DFT results

Within r²SCAN+D4, α-Al2O3(0001) (6.6 Å film) is found to have a valence band maximum below the vacuum level of 7.2 eV. CdBe3S2Te2(11-20) (space group R3m) (7.8 Å film) was studied in PBE, where its valence band maximum below the vacuum level equals 5.4 eV.